## K3ZnH5 (I4/mcm)
r²SCAN results
mh* (ab plane): 3.5 m0
effective mass of holes in the c direction: 1.6 m0

## Li2MnSiO4 (Pnma)
r²SCAN+U results
effective hole mass parallel to a: 14 m0
effective mass of holes in the c direction: 18 m0

## FeAlO2Cl2 (Pmm2)
r²SCAN+U+rVV10 results
effective hole mass parallel to a: 0.48 m0
effective mass of holes in the c direction: 16 m0

## cesium hexafluorostannate (P-3m1)
r²SCAN results
mh* (ab plane): 40 m0
effective mass of holes in the c direction: 46 m0